- monoclinic WO<sub>3</sub> (P2<sub>1</sub>/c): r2SCAN+U bulk modulus 104 GPa
- Li2MnHfO4 (I-4m2): r2SCAN+U largest atomic moment 4.14 μB, magnetisation 0.00 T, lead of parallel spins over the best other order -47 meV per magnetic atom
- Rb2NaRuBr6 (C2/m): r2SCAN+rVV10 (remark: the magnetic order is undecided) net magnetic moment 0.0 μB per atom
- orthorhombic Ir<sub>5</sub>Ge<sub>3</sub> (Pbam): r2SCAN volume 15 Å³ per atom
- orthorhombic Be<sub>2</sub>TeSe (Pna2<sub>1</sub>), Sb incorporated on the Te sublattice: the study of a defect (r2SCAN+rVV10, against HSE06's band edges, with one trapped carrier's self-interaction removed) defect's formation energy in mid-gap, under the growth that favours it 0.42 eV
- rhombohedral LaCeN<sub>2</sub> (R-3m): r2SCAN bulk modulus 128 GPa
- hexagonal TiBeSi (P6<sub>3</sub>/mmc): r2SCAN shear modulus 110 GPa, Young's modulus 263 GPa
- chalcopyrite MgSnP<sub>2</sub>: HSE06 calculated least direct gap 2.15 eV, calculated band gap with spin-orbit coupling 2.14 eV
- tetragonal La<sub>3</sub>Ga<sub>2</sub>O<sub>2</sub>Br (I-4m2): r2SCAN+rVV10 volume 22 Å³ per atom
- Ba12HgPt5O18 (P-1), (110) surface: r2SCAN surface energy 0.7 J/m²
- rhombohedral Ta<sub>3</sub>N<sub>2</sub> (R-3c): r2SCAN net magnetic moment 0.0 μB per atom
- monoclinic Ca<sub>4</sub>EuO(BO<sub>3</sub>)<sub>3</sub>(010) surface (Cm): r2SCAN surface energy 2.1 J/m²
- trigonal CoIr<sub>7</sub>Au (P-3m1): r2SCAN largest atomic moment 2.10 μB, magnetisation 0.00 T, size of the spin polarisation at Fermi level 0.00 %, lead of parallel spins over the best other order -10 meV per magnetic atom
- monoclinic Cs<sub>4</sub>Mn<sub>15</sub>S<sub>21</sub> (C2/m): r2SCAN bulk modulus 48 GPa
- orthorhombic GaSiAs (Imm2): G0W0 with spin-orbit coupling calculated band gap 1.4 eV
- LiNi2Sb (Fm-3m): HSEsol density 8.13 g/cm³, energy above competing phases -6 meV/atom
- monoclinic InNHF (P2<sub>1</sub>), start: r²SCAN: G₀W₀@r2SCAN least direct gap by G0W0 from r2SCAN 3.62 eV, excess of the least direct gap over the band gap by G0W0 from r2SCAN 0.07 eV
- orthorhombic ZrAgHg (Pnma): r2SCAN density 10.97 g/cm³, energy above competing phases 78 meV/atom, cohesive energy 3.09 eV/atom, states at Fermi level 0.51 per eV per atom
- WNi6Sn (P21/m): r2SCAN net magnetic moment 0.0 μB per atom
- NbVO4 (Pbcn), (001) surface: r2SCAN surface energy 1.0 J/m²
- tetragonal Na<sub>4</sub>RuH<sub>6</sub> (P4/mnc): r2SCAN volume 13 Å³ per atom
- monoclinic NiAu<sub>30</sub>ZnTl<sub>16</sub>As<sub>4</sub>P<sub>28</sub> (Pm): r2SCAN net magnetic moment 0.0 μB per atom
- MnCrTiO7 (P-3): r2SCAN+U+rVV10 (remark: the magnetic order is undecided) net magnetic moment 0.3 μB per atom
- orthorhombic Ni<sub>2</sub>GeSb (Pmmn): r2SCAN formation energy -0.2 eV per atom
- orthorhombic HfGeSi (Cmcm): r2SCAN (remark: with spin-orbit coupling) energy above competing phases 52 meV/atom
- trigonal Mg<sub>2</sub>HgSe<sub>2</sub>(21-30) surface (P3c1): r2SCAN+rVV10 (remark: perhaps lowered by a distortion) surface energy 0.4 J/m²
- triclinic La<sub>12</sub>UIr<sub>5</sub>O<sub>36</sub> (P-1): r2SCAN density 7.03 g/cm³, energy above competing phases 31 meV/atom, cohesive energy 6.17 eV/atom
- rhombohedral AlBPN(11-20) surface (R3m): r2SCAN+rVV10 surface energy 1.8 J/m²
- NbVO5 (Pnma), interstitial Li: r2SCAN (remark: may include the filling of a band) binding energy of one added Li atom 2.34 eV, voltage for one added Li atom 2.34 V
- orthorhombic K<sub>2</sub>BeH<sub>4</sub> (Pnma): r2SCAN formation energy -0.4 eV per atom
- orthorhombic Mo<sub>3</sub>GaB<sub>3</sub> (Cmcm): r2SCAN density 8.53 g/cm³, energy above competing phases 30 meV/atom, cohesive energy 5.90 eV/atom, states at Fermi level 0.34 per eV per atom
- orthorhombic BaGd<sub>2</sub>NiO<sub>5</sub> (Immm): HSE06 calculated band gap 3.6 eV